With r²SCAN, we obtain for vacancy-assisted silver migration in TaC [Fm-3m] (on the Ta sublattice, in a pair with one Ta vacancy) a Bader charge of Ag (in the lowest state) of 0.49 e, a magnetic moment of Ag (in the lowest state) of 0.0 μB, a relaxation volume (in the lowest state) of 1.5 Å³ and a shortest Ag-C distance (in the lowest state) of 2.32 Å.
Calculations on an added Ag atom in a-Ru80P20 (geometry-optimized from the largest cavities, site average) with r²SCAN (remark: a learned potential made the glass) yield a Bader charge of Ag (at the easiest hop's saddle) of 0.00 e, a Bader volume of Ag (at the easiest hop's saddle) of 15.0 Å³, a magnetic moment of Ag (at the easiest hop's saddle) of 0.0 μB and a distance from Ag to its nearest atom (at the easiest hop's saddle) of 2.46 Å.
Calculations on Ag_i migration in Ta2N [P-31m] with r²SCAN yield a Bader charge of Ag (in the lowest state) of -0.81 e, a magnetic moment of Ag (in the lowest state) of 0.0 μB, a relaxation volume (in the lowest state) of 17.5 Å³, a shortest Ag-Ta distance (in the lowest state) of 2.47 Å and a shortest Ag-N distance (in the lowest state) of 2.59 Å.
Calculations on one Ag atom on free-standing monolayer 1H-MoS2 with Nb in place of one Mo (where it lands) with r2SCAN+rVV10 yield a Bader charge of Ag of 0.57 e, a Hirshfeld moment of Ag of 0.00 μB, a net spin moment of 0 μB, a shortest Ag-S distance of 2.54 Å and a shortest Ag-Nb distance of 3.23 Å.
Calculations on Ag_i migration in Nb2N [P-31m] with r²SCAN yield a Bader charge of Ag (in the lowest state) of -1.16 e, a magnetic moment of Ag (in the lowest state) of 0.0 μB, a relaxation volume (in the lowest state) of 22.1 Å³ and a shortest Ag-Nb distance (in the lowest state) of 2.42 Å.
With r²SCAN, we obtain for Ag on W's site in amorphous Ta40W35Si25 (mean over sites) (remark: a learned potential made the glass) a Bader charge of Ag of -0.68 e, a Bader volume of Ag of 17.1 Å³, a magnetic moment of Ag of 0.0 μB and a distance from Ag to its nearest atom of 2.47 Å.
With r²SCAN, we obtain for Ti-site Ag in amorphous Ti42C17N41 (mean value over the sites sampled) (remark: a learned potential made the glass) a Bader charge of Ag of 0.40 e, a Bader volume of Ag of 15.6 Å³, a magnetic moment of Ag of 0.0 μB and a distance from Ag to its nearest atom of 2.19 Å.
With r²SCAN, we obtain for vacancy-assisted silver migration in NiSi [Pnma] (substitutional on the Ni site, paired with a Ni vacancy, b < a < c setting) a Bader charge of Ag (in the lowest state) of -0.40 e, a magnetic moment of Ag (in the lowest state) of 0.0 μB, a relaxation volume (in the lowest state) of 4.2 Å³, a shortest Ag-Si distance (in the lowest state) of 2.42 Å and a shortest Ag-Ni distance (in the lowest state) of 2.64 Å.
Calculations on Ag_i migration in Ta4N5 [I4/m] with r²SCAN yield a Bader charge of Ag (in the lowest state) of 0.50 e, a magnetic moment of Ag (in the lowest state) of 0.0 μB, a relaxation volume (in the lowest state) of 10.3 Å³ and a shortest Ag-N distance (in the lowest state) of 2.29 Å.
With r²SCAN, we obtain for vacancy-assisted silver migration in TiSi2 [Fddd] (substitutional on the Si site, paired with V_Si, lattice parameters a < b < c) a Bader charge of Ag (at the transition state) of -0.58 e, a magnetic moment of Ag (at the transition state) of 0.0 μB, a relaxation volume (at the transition state) of 10.2 Å³, a shortest Ag-Si distance (at the transition state) of 2.56 Å and a shortest Ag-Ti distance (at the transition state) of 2.66 Å.
Calculations on Ta-site Ag in amorphous Cu50Ta50 (mean value over the sites sampled) with r²SCAN (remark: a learned potential made the glass) yield a Bader charge of Ag of -0.64 e, a Bader volume of Ag of 17.8 Å³, a magnetic moment of Ag of 0.0 μB and a distance from Ag to its nearest atom of 2.56 Å.
Calculations on Ag on Al's site at the coherent twin boundary on (111) in Al [Fm-3m] with r2SCAN (VASP) yield a Bader charge of Ag (on the site nearest the fault plane) of -1.2 e, a shortest Ag-Al distance (on the site nearest the fault plane) of 2.831 Å, a displacement of Ag off its site (on the site nearest the fault plane) of 0.00 Å, a Bader charge of Ag (far from the fault) of -1.2 e, a shortest Ag-Al distance (far from the fault) of 2.828 Å and a displacement of Ag off its site (far from the fault) of 0.00 Å.
Calculations on one silver atom on a suspended hexagonal BN single layer with one boron monovacancy (at its adsorption site) with r2SCAN+rVV10 yield a Bader charge of Ag of 0.79 e, a Hirshfeld moment of Ag of 0.47 μB, a net spin moment of 2 μB and a shortest Ag-N distance of 2.08 Å.
With r²SCAN, we obtain for vacancy-assisted silver migration in CuAl2 [I4/mcm] (on the Al sublattice, in a pair with one Al vacancy) a Bader charge of Ag (at the transition state) of -0.80 e, a magnetic moment of Ag (at the transition state) of 0.0 μB, a relaxation volume (at the transition state) of 2.1 Å³, a shortest Ag-Cu distance (at the transition state) of 2.49 Å and a shortest Ag-Al distance (at the transition state) of 2.55 Å.
Calculations on Ag on Re's site in Re [P63/mmc] with r²SCAN yield a Bader charge of Ag of -0.33 e, a magnetic moment of Ag of 0.0 μB, a relaxation volume of 1.0 Å³ and a shortest Ag-Re distance of 2.76 Å.
Calculations on vacancy-assisted silver migration in WSi2 [I4/mmm] (on the Si sublattice, in a pair with one Si vacancy) with r²SCAN yield a Bader charge of Ag (at the transition state) of -0.47 e, a magnetic moment of Ag (at the transition state) of 0.0 μB, a relaxation volume (at the transition state) of 6.8 Å³, a shortest Ag-Si distance (at the transition state) of 2.47 Å and a shortest Ag-W distance (at the transition state) of 2.70 Å.
With r²SCAN, we obtain for Ag on C's site in TiC [Fm-3m] a Bader charge of Ag of -0.56 e, a magnetic moment of Ag of 0.0 μB, a relaxation volume of 15.6 Å³, a shortest Ag-Ti distance of 2.43 Å and a shortest Ag-C distance of 3.06 Å.
With r²SCAN, we obtain for substitutional Ag on the N site in zirconium nitride [Fm-3m, cubic] a Bader charge of Ag of -1.37 e, a magnetic moment of Ag of 0.0 μB, a relaxation volume of 16.8 Å³, a shortest Ag-Zr distance of 2.53 Å and a shortest Ag-N distance of 3.28 Å.
With r²SCAN, we obtain for an added Ag atom in a-As2Se3 (charge: 0, configurational average over supercells) (remark: a learned potential made the glass; charge or spin leaves the guest in some cells; the guest binds to a flaw of the glass in some cells) a Bader charge of Ag (at the start of migration) of 0.34 e, a net spin moment (at the start of migration) of 1 μB, a distance from Ag to its nearest atom (at the start of migration) of 2.58 Å and a strain energy of the glass (at the start of migration) of 0.58 eV.
With r²SCAN, we obtain for Ag on Al's site in NiAl [Pm-3m] a Bader charge of Ag of -0.45 e, a magnetic moment of Ag of 0.0 μB, a relaxation volume of 4.3 Å³, a shortest Ag-Ni distance of 2.60 Å and a shortest Ag-Al distance of 2.83 Å.
Calculations on Ag on C's site in Ta2C [P-3m1] with r²SCAN yield a Bader charge of Ag of -1.03 e, a magnetic moment of Ag of 0.0 μB, a relaxation volume of 16.8 Å³, a shortest Ag-Ta distance of 2.49 Å and a shortest Ag-C distance of 3.13 Å.
Calculations on a surface Ag atom (bonded to 9 Ag; level with the surface's top heavy atom; one of 16 alike) of bare Ag(111) surface with r2SCAN on r2SCAN+rVV10 geometries yield a Bader charge of Ag (ground state) of -0.03 e and a Bader charge of Ag (with the core hole, counting its charge) of 0.37 e.
With GGA-PBEsol, we obtain for (0001) cleavage with Ag replacing Co atoms at the fracture plane in Co [P63/mmc] (1 Ag per 4 primitive in-plane unit cells (planar density 4.78 × 10¹⁴ cm⁻²), electrically neutral cell, cleaved between layers initially 1.98 Å apart, Ag on the relaxed fracture surface) a Bader charge of Ag of -0.22 e, a shortest Ag-Co distance of 2.538 Å, a height of Ag above the outermost host atom of 0.64 Å and a magnetic moment of Ag of 0.06 μB.
Calculations on single Ag atom on freestanding monolayer 1H-WSe2 with one W and three adjacent Se atoms removed from the upper face (adsorption site on approach from below) with r2SCAN+rVV10 yield a Bader charge of Ag of 0.12 e, a Hirshfeld moment of Ag of 0.02 μB, a net spin moment of 1 μB, a shortest Ag-W distance of 2.77 Å and a shortest Ag-Se distance of 2.79 Å.
Calculations on Ag migration by the vacancy mechanism in TiAl3 [I4/mmm] (on Al's site, paired with a vacancy of Al) with r²SCAN yield a Bader charge of Ag (in the lowest state) of -1.64 e, a magnetic moment of Ag (in the lowest state) of 0.01 μB, a relaxation volume (in the lowest state) of -0.1 Å³, a shortest Ag-Al distance (in the lowest state) of 2.70 Å and a shortest Ag-Ti distance (in the lowest state) of 2.84 Å.
Calculations on Ru-site Ag at the (111) ISF in Ru [Fm-3m] with r2SCAN (VASP) yield a Bader charge of Ag (on the site nearest the fault plane) of -0.1 e, a shortest Ag-Ru distance (on the site nearest the fault plane) of 2.708 Å, a displacement of Ag off its site (on the site nearest the fault plane) of 0.06 Å, a Bader charge of Ag (far from the fault) of -0.1 e, a shortest Ag-Ru distance (far from the fault) of 2.743 Å and a displacement of Ag off its site (far from the fault) of 0.00 Å.
Calculations on the point defect Ag_Mo in MoN [Pnma] with r²SCAN yield a Bader charge of Ag of 0.54 e, a magnetic moment of Ag of 0.0 μB, a relaxation volume of 4.1 Å³, a shortest Ag-N distance of 2.28 Å and a shortest Ag-Mo distance of 2.79 Å.
Calculations on Ag_i migration in WN [Pm-3m] with r²SCAN yield a Bader charge of Ag (in the lowest state) of 0.39 e, a magnetic moment of Ag (in the lowest state) of 0.0 μB, a relaxation volume (in the lowest state) of 12.1 Å³ and a shortest Ag-N distance (in the lowest state) of 2.15 Å.
With r²SCAN, we obtain for an extra Ag atom in amorphous Na2Si2O5 (charge +1, mean over cells) (remark: a learned potential made the glass) a Bader charge of Ag (at the start of migration) of 0.57 e, a net spin moment (at the start of migration) of 0 μB, a distance from Ag to its nearest atom (at the start of migration) of 2.17 Å and a strain energy of the glass (at the start of migration) of 0.94 eV.
Calculations on substitutional Ag on the N site in hafnium nitride [Fm-3m, cubic] with r²SCAN yield a Bader charge of Ag of -1.54 e, a magnetic moment of Ag of 0.0 μB, a relaxation volume of 16.8 Å³ and a shortest Ag-Hf distance of 2.49 Å.
Calculations on Ag single atom on a free-standing 1H-WS2 monolayer with a single O-for-S substitution in the top S layer (deposited from above, final relaxed position) with r2SCAN+rVV10 yield a Bader charge of Ag of 0.26 e, a Hirshfeld moment of Ag of 0.53 μB, a net spin moment of 1 μB, a shortest Ag-O distance of 2.52 Å and a shortest Ag-S distance of 2.83 Å.
With r²SCAN, we obtain for the point defect Ag_W in W [Im-3m] a Bader charge of Ag of -0.51 e, a magnetic moment of Ag of 0.0 μB, a relaxation volume of 1.3 Å³ and a shortest Ag-W distance of 2.79 Å.